DFT results

Q: What does r2SCAN give for CaMg3Zn3 (space group P21/m, no. 11)?
A: The real part ε_1 of the complex permittivity for 633 nm light is -14 and the ε_2 at 633 nm is 20.

Task: estimate the r2SCAN result for BaGePt (space group Pnma, no. 62).
Answer: real part ε_1 of the complex permittivity for 633 nm light -1.5 and ε_2 at 633 nm 13

Task: estimate the r2SCAN result for In3Ni2Y (space group Cmcm, no. 63).
Answer: real part ε_1 of the complex permittivity for 633 nm light -1.7 and ε_2 at 633 nm 18

Task: estimate the r2SCAN result for Fe4Ni5 (space group I4/mmm, no. 139).
Answer: real part ε_1 of the complex permittivity for 633 nm light -3.9 and ε_2 at 633 nm 27